C14H20Cl2N2Na2O7S2 (C2, No. 5) was studied in r²SCAN+rVV10, where its nearest neighbours (Na–O) equals 2.31 Å.